Calculated properties

The (11-20) surface plane of ordered InP0.25As0.75 (R-3m) (5.9 Å thick film) was studied in r2SCAN, where its density of states within about 0.2 eV of the Fermi energy equals 0.685 states/eV per atom.

Within HSE06, the (100) surface plane of Al1 Ni2 Ti2 (P4/mbm) (6.7 Å thick film) is found to have a density of states within about 0.2 eV of the Fermi energy of 0.650 states/eV per atom.

The (110) surface plane of Co4 Ir3 Pt1 (P4mm) (5.6 Å thick film) was studied in r2SCAN, where its density of states within about 0.2 eV of the Fermi energy equals 0.964 states/eV per atom, its spin polarization near the Fermi level equals -29.17 % and its largest single-site spin moment (m_max) equals 2.196 μB.

Within PBEsol, α-CTa2 (P-3m1) is found to have a density of states within about 0.2 eV of the Fermi energy of 0.239 states/eV per atom and an avg. Fermi velocity vF of 4.427 10⁵ m/s.

Co1 Pt1 W1 (Imm2) was studied in r2SCAN+rVV10, where its density of states within about 0.2 eV of the Fermi energy equals 0.711 states/eV per atom and its avg. Fermi velocity vF equals 4.324 10⁵ m/s.

Co1 La1 Si3 (I4mm) was studied in WC, where its density of states within about 0.2 eV of the Fermi energy equals 0.387 states/eV per atom.

Within PBEsol, Cr1 N2 Ti1 W2 (P4mm) is found to have a density of states within about 0.2 eV of the Fermi energy of 0.325 states/eV per atom, a Voigt–Reuss–Hill shear modulus of 179.9 GPa, a modulus of elasticity (Hill average) of 456.4 GPa, a second-order elastic constant C11 of 571.2 GPa, a second-order elastic constant C12 of 250.5 GPa and a second-order elastic constant C13 of 187.7 GPa.

La1 Rh1 Sn3 (I4mm) was studied in HSE06, where its density of states within about 0.2 eV of the Fermi energy equals 0.289 states/eV per atom.

The (101) surface plane of Al2 Rh3 W1 (P4/mmm) (11.0 Å thick film) was studied in PBEsol, where its density of states within about 0.2 eV of the Fermi energy equals 0.484 states/eV per atom.

Within HSE12, MnPd3Al4 (P4/mmm) is found to have a density of states within about 0.2 eV of the Fermi energy of 0.255 states/eV per atom, a spin polarization near the Fermi level of -10.13 % and a largest single-site spin moment (m_max) of 3.637 μB.

Within HSE12, the (11-20) surface plane of C2 P1 Si1 Zr4 (P-6m2) (8.4 Å thick film) is found to have a density of states within about 0.2 eV of the Fermi energy of 0.203 states/eV per atom.

The (0001) surface plane of B1 Pd6 Y2 (R-3m) (9.3 Å thick film) was studied in r2SCAN, where its density of states within about 0.2 eV of the Fermi energy equals 0.408 states/eV per atom.